Ti5Si3 film grown by thermal ALD from sequential TiI4 and SiH4 exposures, in that order, on Si/Ti-terminated Ti5Si3(0001), doses: 10 Pa for 2 s then 100 Pa for 10 s, with 5 s purges
functional: a mean-field microkinetic model on optB88-vdW//rev-vdW-DF2 (worse than guessing on published processes)
remark: this model missed its lab check; no growth of Ti5Si3, with solid TiH2 favoured; that may be false, as this functional puts deposition too far uphill
net Si growth per cycle at 100 °C: 0.00 atoms/nm²
net Ti growth per cycle at 100 °C: 0.00 atoms/nm²

thermal ALD of TiSi2 from TiF4 first, then SiH4, then H2, on an Si-terminated C49-TiSi2(021) surface with a < c < b, doses: 10 Pa for 2 s then 100 Pa for 10 s then 100 Pa for 10 s, with 5 s purges
functional: a mean-field microkinetic model on optB88-vdW//rev-vdW-DF2 (worse than guessing on published processes)
remark: this model missed its lab check; some by-products' volatility is assumed; self-limited growth
net Si growth per cycle at 200 °C: 7.8 atoms/nm²
net Ti growth per cycle at 200 °C: 3.9 atoms/nm²